Simulation summary

The point defect O_i in ordered Mg0.5Cd0.5O (space group Cm, No. 8) was studied in r2SCAN with HSE06 band edges, where its N_unpaired (q = +1) equals 1 and its N_unpaired (q = 0) equals 0.00.

Interstitial O in Ag3NSeO3 (space group R3c) was studied in r2SCAN with HSE06 band edges (remark: further charges may be stable), where its N_unpaired (q = 0) equals 0.00 and its N_unpaired (q = -1) equals 1.

Be on Al's site in AgMg2AlSe4 (space group I-42m) was studied in r2SCAN+rVV10 with HSE06 band edges (remark: further charges may be stable), where its N_unpaired (q = 0) equals 1 and its N_unpaired (q = -1) equals 0.00.

Zn vacancy in Ba2ZnN2 (space group I4/mmm) was studied in r2SCAN with HSE06 band edges, where its N_unpaired (q = +3) equals 1, its N_unpaired (q = +2) equals 2 and its N_unpaired (q = +1) equals 1.

Within r2SCAN with HSE06 band edges, the point defect Li_Ca in K2Ca6Si4O15 (space group P2/c, No. 13) (site 2e at 0 0.7 0.25) (remark: further charges may be stable) is found to have a N_unpaired (q = 0) of 1 and a N_unpaired (q = -1) of 0.00.

Within r2SCAN with HSE06 band edges, the point defect N_O in Na2UO2(P2O7) (space group Pna2_1, No. 33) (site 4a at 0.04 0.53 0.78) is found to have a N_unpaired (q = +1) of 0.00, a N_unpaired (q = 0) of 1 and a N_unpaired (q = -1) of 0.00.

Within r2SCAN+rVV10 with HSE06 band edges, the point defect V_Ag in C6H6AgNO3S (space group P2_1/c, No. 14) (remark: further charges may be stable) is found to have a N_unpaired (q = 0) of 1 and a N_unpaired (q = -1) of 0.00.

Ti on Al's site in Al2O3 (space group Pbcn) was studied in r2SCAN with HSE06 band edges, where its N_unpaired (q = +1) equals 0.00, its N_unpaired (q = 0) equals 1 and its N_unpaired (q = -1) equals 2.

Within r2SCAN with HSE06 band edges, the point defect V_O in Li2CaGeO4 (space group I-42m, No. 121) (remark: further charges may be stable) is found to have a N_unpaired (q = +2) of 0.00, a N_unpaired (q = +1) of 1 and a N_unpaired (q = 0) of 0.00.

The point defect F_O in cuprite (Cu2O) was studied in r2SCAN with HSE06 band edges, where its N_unpaired (q = +1) equals 0.00, its N_unpaired (q = 0) equals 1 and its N_unpaired (q = -1) equals 0.00.

The point defect V_P in CuAlP2Se6 (space group R3, No. 146) (site 3a at 0 0 0.78) was studied in r2SCAN+rVV10 with HSE06 band edges, where its N_unpaired (q = +1) equals 0.00, its N_unpaired (q = 0) equals 3, its N_unpaired (q = -1) equals 2, its N_unpaired (q = -2) equals 1 and its N_unpaired (q = -3) equals 0.00.

Within r2SCAN with HSE06 band edges, F on Se's site in Na2PtSe2 (space group Cmc21) (site 4a at 0 0.05 0.26) is found to have a N_unpaired (q = +1) of 0.00, a N_unpaired (q = 0) of 1 and a N_unpaired (q = -1) of 0.00.

Within r2SCAN with HSE06 band edges, the point defect Ag_Cu in CuPN2 (space group I-42d, No. 122) is found to have a N_unpaired (q = +1) of 1 and a N_unpaired (q = 0) of 0.00.

The point defect Se_i in ordered Mg0.2Cd0.8Se (space group I-4, No. 82) was studied in r2SCAN+rVV10 with HSE06 band edges, where its N_unpaired (q = +2) equals 0.00, its N_unpaired (q = +1) equals 1 and its N_unpaired (q = 0) equals 0.00.

Within r2SCAN with HSE06 band edges, Ge on Sb's site in Ti2FePtSb2 (space group I-42d) is found to have a N_unpaired (q = 0) of 1 and a N_unpaired (q = -1) of 0.00.

Within r2SCAN with HSE06 band edges, the point defect La_Ba in Ba4Nb2O9 (space group P6_3/m, No. 176) (site 2b at 0 0 0) is found to have a N_unpaired (q = +1) of 0.00, a N_unpaired (q = 0) of 1 and a N_unpaired (q = -3) of 0.00.

Within r2SCAN+rVV10 with HSE06 band edges, the point defect V_Sn in AgCuCdSnSe4 (space group I-4, No. 82) is found to have a N_unpaired (q = +2) of 0.00, a N_unpaired (q = +1) of 1 and a N_unpaired (q = 0) of 0.00.

Within r2SCAN with HSE06 band edges, O vacancy in Mg2GeO4 (space group Imma) (site 8i at 0.22 0.25 0.0) is found to have a N_unpaired (q = +2) of 0.00, a N_unpaired (q = +1) of 1 and a N_unpaired (q = 0) of 0.00.

The point defect V_O in O'-form P2O5 (site 8d at 0.13 0.0 0.29) was studied in r2SCAN+rVV10 with HSE06 band edges, where its N_unpaired (q = +2) equals 0.00, its N_unpaired (q = 0) equals 0.00, its N_unpaired (q = -1) equals 1 and its N_unpaired (q = -2) equals 0.00.

The point defect Ti_Ta in Ba3MgTa2O9 (space group P-3m1, No. 164) was studied in r2SCAN with HSE06 band edges, where its N_unpaired (q = +1) equals 0.00, its N_unpaired (q = 0) equals 1 and its N_unpaired (q = -1) equals 0.00.

The point defect V_La in La3AgSiSe7 (space group P6_3, No. 173) was studied in r2SCAN with HSE06 band edges (remark: further charges may be stable), where its N_unpaired (q = +1) equals 0.00, its N_unpaired (q = -2) equals 1 and its N_unpaired (q = -3) equals 0.00.

The point defect N_O in alpha-PbO2-type SnO2 (space group Pbcn, No. 60) was studied in r2SCAN with HSE06 band edges, where its N_unpaired (q = +3) equals 2, its N_unpaired (q = +2) equals 1, its N_unpaired (q = +1) equals 0.00, its N_unpaired (q = 0) equals 1 and its N_unpaired (q = -1) equals 0.00.

W on Nb's site in Li8Nb2O9 (space group P-1) (site 2i at 0.24 0.13 0.64) was studied in r2SCAN with HSE06 band edges, where its N_unpaired (q = +1) equals 0.00 and its N_unpaired (q = 0) equals 1.

The point defect N_Se in La3CuGeSe7 (space group P6_3, No. 173) (site 6c at 0.1 0.58 0.26) was studied in r2SCAN+rVV10 with HSE06 band edges, where its N_unpaired (q = +1) equals 0.00, its N_unpaired (q = 0) equals 1 and its N_unpaired (q = -1) equals 0.00.

The point defect Mo_V in Sr2VN3 (space group C2/c, No. 15) was studied in r2SCAN with HSE06 band edges (remark: further charges may be stable), where its N_unpaired (q = +1) equals 0.00 and its N_unpaired (q = 0) equals 1.

Within r2SCAN+rVV10 with HSE06 band edges, the point defect Sb_i in ordered Ga0.875Al0.125Sb (space group F-43m, No. 216) is found to have a N_unpaired (q = +1) of 0.00, a N_unpaired (q = 0) of 1 and a N_unpaired (q = -1) of 0.00.

The point defect V_O in C9H7NO4Zn (space group C2/c, No. 15) (site 8f at 0.06 0.1 0.57) was studied in r2SCAN+rVV10 with HSE06 band edges, where its N_unpaired (q = +2) equals 0.00, its N_unpaired (q = +1) equals 1, its N_unpaired (q = 0) equals 0.00 and its N_unpaired (q = -1) equals 1.

Within r2SCAN with HSE06 band edges, the point defect Li_Zn in spinel ZnSc2O4 is found to have a N_unpaired (q = +1) of 0.00, a N_unpaired (q = 0) of 1 and a N_unpaired (q = -1) of 0.00.

Within r2SCAN with HSE06 band edges, interstitial O in ZnSe2O5 (space group Pbcn) (remark: further charges may be stable) is found to have a N_unpaired (q = 0) of 0.00, a N_unpaired (q = -1) of 1 and a N_unpaired (q = -2) of 0.00.

Within r2SCAN with HSE06 band edges, the point defect Li_Sr in tetragonal perovskite SrHfO3 (remark: The perfect crystal gains by a distortion that a defect or a carrier set off in another calculation, so it is probably unstable at 0 K, and these numbers are for the undistorted form) is found to have a N_unpaired (q = +1) of 0.00, a N_unpaired (q = 0) of 1 and a N_unpaired (q = -1) of 0.00.

Within r2SCAN+rVV10 with HSE06 band edges, the point defect V_Ga in InGaAlSb3 (space group Imm2, No. 44) is found to have a N_unpaired (q = +1) of 0.00, a N_unpaired (q = -1) of 0.00, a N_unpaired (q = -2) of 1 and a N_unpaired (q = -3) of 0.00.

Within r2SCAN with HSE06 band edges, Hf on Sc's site in KSc2F7 (space group Cmmm) (remark: further charges may be stable) is found to have a N_unpaired (q = +1) of 0.00 and a N_unpaired (q = 0) of 1.